First-principles data

rev-vdW-DF2 run on CH3CHOH(ad) on a Ru(0001) slab preloaded with 1.9 C5H4Et groups per nm², 1.59 nm² cell finished: sum of net atomic Bader charges over the adsorbate = -0.32 e, change in work function due to adsorption = -0.10 eV, maximum harmonic vibrational wavenumber of the adsorbate = 3418 cm-1
r²SCAN+rVV10 run on MoF6 adsorbed at the bare (110) facet of NiAl, coverage 1.08 per nm², intact (remark: partly dissociated, with a bond stretched by over 18%) finished: adsorbate charge state from Bader charge analysis (net charge, electron gain negative) = -2.19 e, adsorbate-induced work function change = 1.01 eV, unsigned net spin moment of the adsorbate by Hirshfeld population analysis = 1.22 Bohr magnetons